Simulation summary

CsAuCaTe2 [Cmme]
functional: SevenNet-0 (machine-learned potential)
cell volume per atom: 42.2 Å³/atom